First-principles data

## MgAl2SiO6 (space group P-3m1)
PBEsol+D3(BJ) results
volume: 9.7 Å³ per atom

## vacancy-ordered double perovskite Cs2WCl6 (space group Fm-3m)
PBEsol results
D(E) averaged from about 0.2 eV below to about 0.2 eV above EF: 1.301 states/eV per atom
G_Hill: 6.23 GPa
aggregate Young's modulus Y (VRH): 15.95 GPa
elastic constant C11: 18.54 GPa
elastic constant C12: 8.80 GPa
elastic constant C44: 7.35 GPa

## Ca2GaIn (space group Amm2)
PBEsol results
D(E) averaged from about 0.2 eV below to about 0.2 eV above EF: 0.469 states/eV per atom
mean carrier speed at the Fermi energy: 5.699 10⁵ m/s

## Sr2Ge2As3Cl3 (space group Cm)
PBE results
mean radius of the first coordination shell around the germanium site: 2.869 Å

## Ga2ScAlO6 (space group P1), +1.5% biaxial strain in the (100) plane, other dimensions held
PBE0+D3(BJ)-ATM results
theoretical band gap: 5.40 eV

## ferroelectric LiNbO3 (space group R3c)
PBEsol results
mass density: 4.673 g/cm^3
average nearest-neighbour interatomic distance: 1.917 Å
cell parameter a: 5.133 Å
c-axis length: 13.81 Å
shortest distance between niobium and a neighbouring atom: 1.884 Å
experiment: density = 4.64 g/cm³ (298 K), a = 5.148 Å (trigonal, single crystal)

## HfSiO4 (space group I41/amd), +2.4% uniaxial strain along [100]
optB88-vdW results
harmonic mean of the directional hole effective masses: 2.268 mₑ

## Hf3ZrO8 (space group I-42m), -1% uniaxial strain along [001]
PBEsol results
volume: 10.8 Å³ per atom

## KScSn2O6 (space group Pmm2), -1.5% biaxial strain in the (010) plane
PBE results
longest Sn bond length in the first coordination shell: 2.132 Å
relative change in the (010) interplanar spacing: 0.891 %

## spinel Y2CdS4, -1.5% biaxial strain in the (001) plane
PBEsol results
volume: 24.4 Å³ per atom

## TaMn2B6 (space group P6/mmm)
revTPSS results
total magnetic moment per atom: 0.38 μ_B/atom

## K2AgF3 (space group P-3m1)
PBE results
bulk modulus: 37 GPa

## LuFe6Sn6 (space group P6/mmm)
PBE results
formation energy: -0.09 eV/atom

## BaCuVF6 (space group P-31c)
PBE+U results
formation energy: -3.09 eV/atom

## tetragonal BaTiO3 (space group P4mm), -3% biaxial strain in the (100) plane
PBEsol results
CBM effective mass: 0.60 mₑ
experiment: unstrained BaTiO3 (P4mm): electron mass = 6.5 m_e

## Hg2SO4 (space group P2/c), -3% biaxial strain in the (001) plane, other dimensions held
PBE0@PBE results
theoretical Eg (direct): 4.804 eV